A B-site vacancy in r-BS (R-3m) was studied in r²SCAN+rVV10 with HSE06 band edges (remark: further charges may be stable), where its number of unpaired spins in charge state -1 equals 0.00 and its number of unpaired spins in charge state -2 equals 1. Within r²SCAN+rVV10 with HSE06 band edges, a S-site vacancy in ZrKCsS3 (C2/c) (4e Wyckoff site, (x, y, z) = (0, 0.79, 0.25)) (remark: further charges may be stable) is found to have a number of unpaired spins in charge state +2 of 0.00, a number of unpaired spins in charge state +1 of 1 and a number of unpaired spins in charge state 0 of 2. A native N interstitial in VSr2N3 (C2/c) was studied in r²SCAN with HSE06 band edges (remark: further charges may be stable), where its number of unpaired spins in charge state +3 equals 0.00, its number of unpaired spins in charge state +1 equals 0.00, its number of unpaired spins in charge state 0 equals 1 and its number of unpaired spins in charge state -1 equals 0.00. A Si-site vacancy in wurtz-stannite MgCu2SiS4 was studied in r²SCAN with HSE06 band edges, where its number of unpaired spins in charge state +2 equals 0.00, its number of unpaired spins in charge state +1 equals 1, its number of unpaired spins in charge state 0 equals 0.00, its number of unpaired spins in charge state -1 equals 3, its number of unpaired spins in charge state -2 equals 2 and its number of unpaired spins in charge state -3 equals 1.